Calculated properties

[PBE+U] triclinic FeNiYO4 (P-1): magnetization M = 0.00 μ_B/atom
[PBEsol] monoclinic Al5Cu3Co (P2/m), at 6 GPa: magnetization M = 0.01 μ_B/atom